DFT (LDA) predicts that nickel replacing cobalt (site 6 of 7) in trigonal Co₇Ir₃ [P3m1, trigonal] (doped with 14.3% nickel) (remark: doubtful: the run may have ended in a false, metastable or unconverged electronic or spin state) has a density of states within about 0.4 eV of the Fermi energy of 1.342 states/eV per atom, a spin polarization near E_F of -16.24 %, a M_tot per cell of 2.13 Bohr magnetons and a highest spin moment of any atom of 1.733 Bohr magnetons. DFT (PBE) gives the neutral oxygen interstitial in trigonal NTiW [P3m1, trigonal] (supercell of 27 atoms) a density of states within about 0.4 eV of the Fermi energy of 0.463 states/eV per atom. DFT (PBEsol) predicts that AlVC2 [P3m1] has a density of states within about 0.4 eV of the Fermi energy of 0.233 states/eV per atom. r2SCAN+D3(BJ) gives monoclinic CGa₂O [Cm, monoclinic] a density of states within about 0.4 eV of the Fermi energy of 0.095 states/eV per atom. DFT (PBE) predicts that W substituting for Mo (site 2 of 2) in MoN [P63/mmc] (6.25% W) has a density of states within about 0.4 eV of the Fermi energy of 0.442 states/eV per atom. revPBE gives bcc Fe [Im-3m] a density of states within about 0.4 eV of the Fermi energy of 0.908 states/eV per atom, a spin polarization near E_F of 28.93 % and a highest spin moment of any atom of 2.202 Bohr magnetons. As measured, it has an ordered moment of 2.18 μB (for Fe, spin moment, 3d plus 4s, neutron diffraction). DFT (PBEsol) gives zinc replacing gallium in tetragonal Ga₂Pt [I4/mmm, tetragonal] (biaxial ε_∥ = -0.8% on (001), 25% Zn) a density of states within about 0.4 eV of the Fermi energy of 0.359 states/eV per atom. PBE+D3(BJ) predicts that trigonal Pt₃S₂Se₈Zr₂ [P3̄m1, trigonal] has a density of states within about 0.4 eV of the Fermi energy of 0.193 states/eV per atom. DFT (PBE) gives Pb substituting for Pt in MnFePtNi [Pmm2] (1 in 8) a density of states within about 0.4 eV of the Fermi energy of 0.978 states/eV per atom, a spin polarization near E_F of -0.16 %, a M_tot per cell of 0.391 Bohr magnetons and a highest spin moment of any atom of 3.425 Bohr magnetons. BLYP gives Ba2TiNbO6 [P4/mmm] a density of states within about 0.4 eV of the Fermi energy of 0.228 states/eV per atom. DFT (PBE) gives monoclinic CGe₃Si [Cm, monoclinic] a density of states within about 0.4 eV of the Fermi energy of 0.071 states/eV per atom. DFT (PBEsol) gives ruthenium replacing iron (next to 8 Fe and 4 Pt) in tetragonal Fe₆PdPt [P4/mmm, tetragonal] (doped with 4.17% ruthenium) a density of states within about 0.4 eV of the Fermi energy of 1.173 states/eV per atom, a spin polarization near E_F of -31.67 %, a M_tot per cell of 61.94 Bohr magnetons and a highest spin moment of any atom of 2.709 Bohr magnetons.